| formula | symmetry | case | method | remark | result | experimental value |
|---|---|---|---|---|---|---|
| α-ZrSi | Pnma | - | revTPSS | - | electronic density of states near the Fermi level (within about 0.2 eV) 0.250 states/eV per atom | - |
| Ag2AsAuCl6 | Fm-3m | on the lattice of K2AuAsCl6 | WC | doubtful | electronic density of states near the Fermi level (within about 0.2 eV) 0.091 states/eV per atom | - |
| CoPdSi2 | P21 | +2% biaxial strain in the (100) plane | DFT (PBEsol) | - | electronic density of states near the Fermi level (within about 0.2 eV) 0.429 states/eV per atom; ΔE vs. the undeformed cell 7.126 meV per atom; mean in-plane stress σ∥ (positive = tensile) 4.605 GPa | - |
| YRu2RhSi2 | Cmmm | - | DFT-LDA | - | electronic density of states near the Fermi level (within about 0.2 eV) 0.663 states/eV per atom | - |
| MoReS2Se2 | - | sheet, -1.6% biaxial strain in its plane | DFT (PBE) | - | electronic density of states near the Fermi level (within about 0.2 eV) 0.463 states/eV per atom; ΔE vs. the undeformed cell 5.287 meV per atom; mean normal membrane stress (tension positive) -1.834 N/m | - |
| ordered W0.5Mo0.5C | Pmm2 | - | MS2 | - | electronic density of states near the Fermi level (within about 0.2 eV) 0.180 states/eV per atom; ⟨vF⟩ 4.877 10⁵ m/s | - |
| MoS2Se2V | P3m1 | - | DFT (PBEsol) | - | electronic density of states near the Fermi level (within about 0.2 eV) 0.439 states/eV per atom; spin polarization around the Fermi energy -21.84 %; highest spin magnetic moment among all atomic sites 0.395 μ_B | - |
| InVSe4 | Cmmm | at 5 GPa | revPBE | - | electronic density of states near the Fermi level (within about 0.2 eV) 0.569 states/eV per atom; spin polarization around the Fermi energy 39.36 %; highest spin magnetic moment among all atomic sites 0.928 μ_B | - |
| S6SnV2 | - | 2D sheet | DFT (PBEsol) | - | electronic density of states near the Fermi level (within about 0.2 eV) 0.714 states/eV per atom; spin polarization around the Fermi energy 61.23 %; highest spin magnetic moment among all atomic sites 0.785 μ_B | - |
| NiPd2PtSi4 | P4mm | - | DFT (r2SCAN) | doubtful: the k-mesh, or the interpolation on it, may be too coarse | electronic density of states near the Fermi level (within about 0.2 eV) 0.248 states/eV per atom | - |
| AlZn | Cm | - | DFT-LDA | - | electronic density of states near the Fermi level (within about 0.2 eV) 0.324 states/eV per atom | - |
| As2B3GaSb2 | P3m1 | - | DFT (PBE) | - | electronic density of states near the Fermi level (within about 0.2 eV) 0.045 states/eV per atom | - |
| Ti3Nb | Amm2 | - | DFT (PBEsol) | - | electronic density of states near the Fermi level (within about 0.2 eV) 1.577 states/eV per atom; ⟨vF⟩ 2.661 10⁵ m/s | - |
| Cs | Im-3m | - | AM05 | - | electronic density of states near the Fermi level (within about 0.2 eV) 1.282 states/eV per atom; ⟨vF⟩ 5.329 10⁵ m/s | - |
| hcp Ag | - | - | DFT-LDA | - | electronic density of states near the Fermi level (within about 0.2 eV) 0.286 states/eV per atom; ⟨vF⟩ 12.91 10⁵ m/s | - |
| Co3Ge2Se2 | R-3m | -2.4% uniaxial strain along [0001] | DFT (PBEsol) | - | electronic density of states near the Fermi level (within about 0.2 eV) 0.663 states/eV per atom; ΔE vs. the undeformed cell 5.131 meV per atom; uniaxial stress (+ tensile, − compressive) -4.962 GPa | - |
| Sr2FeNbO6 | P4/mmm | +1.5% biaxial strain in the (110) plane | DFT (r2SCAN) | - | electronic density of states near the Fermi level (within about 0.2 eV) 0.146 states/eV per atom; spin polarization around the Fermi energy -55.20 %; highest spin magnetic moment among all atomic sites 4.016 μ_B; ΔE vs. the undeformed cell 4.927 meV per atom; mean in-plane stress σ∥ (positive = tensile) 4.314 GPa | - |
| Pd4Se | P-421c | +1.5% uniaxial strain along [001] | DFT (PBEsol) | - | electronic density of states near the Fermi level (within about 0.2 eV) 0.457 states/eV per atom; ΔE vs. the undeformed cell 0.760 meV per atom; uniaxial stress (+ tensile, − compressive) 1.129 GPa | - |
| beta-tin Si | I41/amd | - | AM05 | - | electronic density of states near the Fermi level (within about 0.2 eV) 0.353 states/eV per atom; ⟨vF⟩ 12.75 10⁵ m/s; Hill shear modulus 52.46 GPa; Hill Young's modulus EH 136.8 GPa; energy difference ΔE with respect to the Cmcm phase 72.59 meV per atom; Poisson's ratio (Voigt–Reuss–Hill average) 0.304 | Si (Fd-3m): shear modulus 65.97 GPa (298 K), Young's modulus 161 GPa (polycrystal); Si (phase not stated): Poisson's ratio 0.22 (isotropic average) |
| ordered WTe0.75S1.25 | - | 2D sheet, -1.5% biaxial strain in its plane | SCAN | - | electronic density of states near the Fermi level (within about 0.2 eV) 0.235 states/eV per atom | - |
| GaZn3 | Immm | - | DFT-LDA | - | electronic density of states near the Fermi level (within about 0.2 eV) 0.285 states/eV per atom; ⟨vF⟩ 13.19 10⁵ m/s | - |
| CoLa2O6Si | P4/mmm | - | DFT (PBE) | - | electronic density of states near the Fermi level (within about 0.2 eV) 0.204 states/eV per atom; spin polarization around the Fermi energy -72.82 %; highest spin magnetic moment among all atomic sites 1.223 μ_B | - |
| HfNbS4 | - | 2D sheet, +2.4% uniaxial strain along a shortest lattice vector, other dimensions held | DFT (PBEsol) | - | electronic density of states near the Fermi level (within about 0.2 eV) 0.400 states/eV per atom; ΔE vs. the undeformed cell 5.051 meV per atom; σ2D (uniaxial, tensile positive) 2.064 N/m | - |
| BiFe2O6Ti | R3 | - | DFT (r2SCAN) | - | electronic density of states near the Fermi level (within about 0.2 eV) 0.699 states/eV per atom; highest spin magnetic moment among all atomic sites 3.788 μ_B | - |